DFT (r2SCAN) run on tetragonal Sr2MgGa (space group P4/mmm) finished: color coordinate L* = 83, a* value = -2, b* coordinate in CIELAB colour space = 2, C* value in CIELAB color space = 3
DFT (r2SCAN) run on La2NiIrGe4 (space group Amm2) finished: color coordinate L* = 73, a* value = 2, b* coordinate in CIELAB colour space = 4, C* value in CIELAB color space = 5